Simulation summary

Calculations on Mg2Mn2S3Te (R3m) with revM11 yield a magnetic moment per atom of 1.2 Bohr magnetons per atom.

Calculations on tetragonal FeTi2Si2 (P4/mbm) (+0.5% (100) biaxial strain) with BEEF-vdW yield a magnetic moment per atom of 0.2 Bohr magnetons per atom.

With DFT (PBEsol), we obtain for triclinic CuGeF6 (P-1) a magnetic moment per atom of 0.1 Bohr magnetons per atom.

Calculations on tetragonal MnPdNiGa (I-4m2) with TASK yield a magnetic moment per atom of 1.1 Bohr magnetons per atom.

With DFT (PBEsol), we obtain for tetragonal Fe5Al4Si (P4/mmm) a magnetic moment per atom of 0.2 Bohr magnetons per atom.

Calculations on orthorhombic CrFCl2 (Immm) (+1% (001) biaxial strain) with rev-vdW-DF2 yield a magnetic moment per atom of 0.8 Bohr magnetons per atom.

Calculations on RbCuMnTe2 (I-4m2) (+1.2% uniaxial strain along [001]) with SCAN+rVV10 yield a magnetic moment per atom of 1.0 Bohr magnetons per atom.

Calculations on tetragonal RuCo6Ni (P4/mmm) with LDA (VWN) yield a magnetic moment per atom of 1.1 Bohr magnetons per atom.

With r²SCAN+rVV10, we obtain for trigonal MoVTe4 (P-3m1) (+1% (0001) biaxial strain) a magnetic moment per atom of 0.2 Bohr magnetons per atom.

Calculations on tetragonal Co4Ga (I4/m) (-3.6% (001) biaxial strain) with TM yield a magnetic moment per atom of 1.1 Bohr magnetons per atom.

With PBE+U, we obtain for orthorhombic KMnNiF6 (Imma) a magnetic moment per atom of 0.2 Bohr magnetons per atom.

With PBEsol+SOC, we obtain for hexagonal GdH3 (P63/mmc) (-1% (0001) biaxial strain) a magnetic moment per atom of 1.7 Bohr magnetons per atom.

With DFT (PBEsol), we obtain for MnFe3S4 (P-42m) (on the lattice of MnFe3Se4) a magnetic moment per atom of 0.2 Bohr magnetons per atom.

With DFT (PBEsol), we obtain for tetragonal MoMnAs (P4/nmm) (ε_[100] = -1.5%, uniaxial) a magnetic moment per atom of 0.0 Bohr magnetons per atom.

Calculations on hexagonal LaFe2Ga (P63/mmc) with optPBE-vdW yield a magnetic moment per atom of 0.6 Bohr magnetons per atom.

With vdW-DF2, we obtain for Cu2CoGaSe4 (Fmm2) (spins up-up-down) a magnetic moment per atom of 0.1 Bohr magnetons per atom.

Calculations on tetragonal V2FeNi3 (P4/mmm) (cell parameters taken from Mn2FeNi3) with DFT-LDA yield a magnetic moment per atom of 0.4 Bohr magnetons per atom.

With DFT (PBEsol), we obtain for Cu2FeGeSe4 (Pmn21) (remark: not the ground state) a magnetic moment per atom of 0.5 Bohr magnetons per atom.

Calculations on cubic Cs2NpBr6 (Fm-3m) with MS-PBEl yield a magnetic moment per atom of 0.3 Bohr magnetons per atom.

With DD-RSH-CAM, we obtain for BiCrCl6 (C2) (on the lattice of BiCrBr6) a magnetic moment per atom of 0.4 Bohr magnetons per atom.

Calculations on orthorhombic Eu2Co3RuSi4 (C222) (ε_[010] = +1%, uniaxial) with r2SCAN meta-GGA yield a magnetic moment per atom of 1.4 Bohr magnetons per atom.

Calculations on rhombohedral RbAmO2F2 (R-3m) (+2.25% (11-20) biaxial strain, out-of-plane dimension fixed) with DFT (PBEsol) yield a magnetic moment per atom of 0.7 Bohr magnetons per atom.

Calculations on MnCo2Ge (Fm-3m) (+1% biaxial strain in the (111) plane) with rVV10 yield a magnetic moment per atom of 1.2 Bohr magnetons per atom. Experimentally, unstrained MnCo2Ge (Fm-3m) has a saturation moment per atom of 1.33 μB (bulk).

With DFT (PBE), we obtain for cubic Sc11Fe3Ir (Fm-3m) a magnetic moment per atom of 0.0 Bohr magnetons per atom.